{"compound": "C on Si's site near the interface of SiO2 on 4H-SiC(11-20)", "system": "0.9 Å into the 4H-SiC from interface 1, at a site bonded to 3 C + 1 O", "method": "r²SCAN", "remark": "one site in one model; the same calculation in HSE06 missed its lab check", "effective U for charge state 0 [eV]": 2.98, "effective U for charge state -1 [eV]": 0.56}